BaCdBiF in P4/nmm | PBEsol | polycrystalline shear modulus in the Voigt-Reuss-Hill approximation 13.10 GPa | VRH-averaged elastic modulus E 35.45 GPa | C11 86.92 GPa | C12 21.73 GPa | C13 30.19 GPa
Ta4ZnGaC2 in P-6m2 | PET-OMAD-S (machine-learned potential) | polycrystalline shear modulus in the Voigt-Reuss-Hill approximation 99.54 GPa | VRH-averaged elastic modulus E 252.5 GPa | C11 308.7 GPa | C12 110.0 GPa | C13 131.5 GPa | C33 270.9 GPa
Ca2TiBiSe6 in R-3 | PET-OMat-S (machine-learned potential) | polycrystalline shear modulus in the Voigt-Reuss-Hill approximation 14.25 GPa | VRH-averaged elastic modulus E 38.63 GPa | C11 64.62 GPa | C12 35.57 GPa | C13 35.69 GPa | C33 58.13 GPa
UAg2Si2 in I4/mmm | PET-OMat-S (machine-learned potential) | polycrystalline shear modulus in the Voigt-Reuss-Hill approximation 49.68 GPa | VRH-averaged elastic modulus E 128.4 GPa | C11 149.2 GPa | C12 68.48 GPa | C13 82.22 GPa | C33 165.2 GPa